DFT results

Crystal, Symmetry, Case, Theory, Remark, Result
BiSb3Te6, Cm, holes, HSE06 + SOC, -, 600 K Seebeck coefficient when doped to 1e+21 carriers per cubic centimeter 49 uV/K
P-3m1 PtTe2 (0001) on F-43m BP (111)B, -, -, r2SCAN+rVV10 with HSE06 band edges, this method failed a lab check: a barrier's change between two metals on one substrate, electron barrier height 1.24 eV; hole barrier height 0.70 eV